Simulation summary

r²SCAN+rVV10 predicts that a surface Ti atom (bonded to 9 Ti, and to 2 O and 3 C of the adsorbate; level with the adsorbate-free surface's top heavy atom) beside reacted Mo(CO)6 (split into C4MoO4 (on Ti), C (on Ti), O (on Ti) and CO (on Ti)) on adsorbate-free Ti (0001) facet (surface concentration Γ = 0.84 nm⁻²) (remark: other products may be lower) has a shortest bond length Ti-Ti of 2.79 Å, a longest bond length Ti-Ti of 3.04 Å, a shortest bond length Ti-O (to the adsorbate) of 2.12 Å, a longest bond length Ti-O (to the adsorbate) of 2.13 Å, a shortest bond length Ti-C (to the adsorbate) of 2.13 Å and a longest bond length Ti-C (to the adsorbate) of 2.19 Å.